## ordered In<sub>0.5</sub>Al<sub>0.5</sub>MnSn (space group P4mm, No. 99), magnetic moments reversed on every other (001) plane
DFT-LDA results
net magnetization: 0.0 Bohr magnetons per atom

## nickel monoxide (NiO) (space group P4/nmm, No. 129)
LDA (VWN) results
DOS within ~0.4 eV of E<sub>F</sub>: 0.911 states/eV per atom